Calculated properties

DFT-PBEsol run on chalcopyrite silver gallium disulfide finished: compression modulus = 72 GPa [measured: bulk modulus = 60 GPa (chalcopyrite)]
DFT (r2SCAN) run on tetragonal TiZnGa2 [#123] finished: compression modulus = 117 GPa
r2SCAN+rVV10 run on orthorhombic ZnGaON [#29] finished: compression modulus = 174 GPa
DFT (r2SCAN) run on BaZn3Sn [I4mm] finished: compression modulus = 50 GPa
DFT (r2SCAN) run on trigonal Pd7Ag2 [#162] finished: compression modulus = 163 GPa
DFT (r2SCAN) run on orthorhombic ZrNb3 [#71] finished: compression modulus = 144 GPa
r2SCAN+rVV10 run on orthorhombic K2PdTe2 [#71] finished: compression modulus = 27 GPa
r2SCAN+rVV10 run on tetragonal Ni11Ge2Se4 [#115] finished: compression modulus = 81 GPa